Computed values

With WC, we obtain for tetragonal Sc3CuAl2 in #123 a mean density of states in a window of roughly ±0.2 eV centred on EF of 0.700 states/eV per atom.
Calculations on tetragonal Ti2MoAu in #123 with BLYP yield a mean density of states in a window of roughly ±0.2 eV centred on EF of 0.840 states/eV per atom and an average Fermi velocity of 3.400 10⁵ m/s.
Calculations on a (0001) film of Mg4PdAu2 (about 15 Å thick (on the ordered crystal's own axes), with Ag for the outermost Mg) with rev-vdW-DF2 yield a mean density of states in a window of roughly ±0.2 eV centred on EF of 0.362 states/eV per atom.
Calculations on Sr2Ag6Sn in P-3m1 with hybrid DFT (HSE06) yield a mean density of states in a window of roughly ±0.2 eV centred on EF of 0.388 states/eV per atom.
With MS-B86bl, we obtain for hexagonal LaPdGa in #189 a mean density of states in a window of roughly ±0.2 eV centred on EF of 0.648 states/eV per atom.
With MGGAC, we obtain for a (110)-oriented surface of orthorhombic titanium monotelluride in #62 (9.7 Å film) a mean density of states in a window of roughly ±0.2 eV centred on EF of 0.792 states/eV per atom.
With DFT (PBEsol), we obtain for the (101) surface of Nb4NiP in P4/mcc (5.8 Å film) a mean density of states in a window of roughly ±0.2 eV centred on EF of 1.191 states/eV per atom.
Calculations on a (10-10)-oriented surface of hexagonal BaCu2Si in #194 (10.7 Å film) with DFT (r2SCAN) yield a mean density of states in a window of roughly ±0.2 eV centred on EF of 0.331 states/eV per atom.
Calculations on a (010) film of Hf3Pt2PdZnIn2 (about 13 Å thick ({10-10} on the underlying hexagonal axes), with Cd for the outermost In) with vdW-DF-cx yield a mean density of states in a window of roughly ±0.2 eV centred on EF of 0.744 states/eV per atom.
With DFT (PBEsol), we obtain for the (110) surface of PdAgZn2 in Fm-3m (6.5 Å film) a mean density of states in a window of roughly ±0.2 eV centred on EF of 0.385 states/eV per atom.
Calculations on a (100)-oriented surface of tetragonal Zr4TaC4 in #87 (7.3 Å film) with HISS yield a mean density of states in a window of roughly ±0.2 eV centred on EF of 0.322 states/eV per atom.
With r²SCAN+SOC, we obtain for a (110)-oriented surface of tetragonal Sc3VRu4 in #123 (4.4 Å film) a mean density of states in a window of roughly ±0.2 eV centred on EF of 0.678 states/eV per atom.
Calculations on a (10-10)-oriented surface of hexagonal Mg3Y3Au2Ga in #189 (19.7 Å film) with hybrid DFT (HSE06) (remark: doubtful) yield a mean density of states in a window of roughly ±0.2 eV centred on EF of 0.532 states/eV per atom.
With DFT (r2SCAN), we obtain for a (001)-cut slab of Cu2Al (about 8 Å thick ({0001} on the underlying hexagonal axes), with Sn for the outermost Al) a mean density of states in a window of roughly ±0.2 eV centred on EF of 0.346 states/eV per atom.
Calculations on a (0001)-oriented surface of trigonal Fe2Al in #164 (12.7 Å film) with v2-sregTM yield a mean density of states in a window of roughly ±0.2 eV centred on EF of 0.576 states/eV per atom, an electron spin polarization in an energy window around EF of -14.42 % and a maximum spin magnetic moment on a single atom of 2.358 μB.
Calculations on tetragonal MgHfZn in #129 with r²SCAN+SOC yield a mean density of states in a window of roughly ±0.2 eV centred on EF of 0.482 states/eV per atom.